Calculated properties

Within binary-encounter-Bethe (BEB) theory on Hartree-Fock orbitals with an ωB97M-V threshold, gaseous SnF(dmamp) (name: (1-dimethylamino-2-methyl-2-propoxo)fluorotin) (remark: this method missed its lab check) is found to have a total electron-impact ionization cross section at the peak of 22.6 Å². Within binary-encounter-Bethe (BEB) theory on G0W0 levels//ωB97X-D3(BJ), gaseous RuCl2(CO) (name: carbonyldichlororuthenium) (remark: not checked against measurements) is found to have a total electron-impact ionization cross section at the peak of 15.2 Å² and an electron energy E_max at peak ionization cross section of 76 eV. Within binary-encounter-Bethe (BEB) theory on Hartree-Fock orbitals with an ωB97M-V threshold, gaseous AsFCl2 (name: dichlorofluoroarsine) (remark: this method missed its lab check) is found to have a total electron-impact ionization cross section at the peak of 9.78 Å². gaseous Si(SiH3)Cl2 (name: dichloro(silyl)silicon) was studied in binary-encounter-Bethe (BEB) theory on G0W0 levels//ωB97X-D3(BJ) (remark: this method missed its lab check), where its total electron-impact ionization cross section at the peak equals 14.8 Å².